Simulation summary

Task: estimate the ωB97M-V/SMD//B3LYP-D4 result for the intermediate in the aqueous oxidation of the Ge-Si bond of Ge(OH)2-Si on an edge of a ten-atom cage cut from silicon and capped with H, as on a (100) face, with Si elsewhere (a cluster model of SiGe) by HO2⁻ (3 further explicit waters, etchant at 1 mol/L, multistep oxidation; at this point: with the bond whole).
Answer: Ge-Si Wiberg bond order (bond to the leaving group) 0.46, intrinsic atomic orbital partial charge on the central germanium atom 0.60 e and charge of the departing Si atom in the intrinsic atomic orbital basis 0.51 e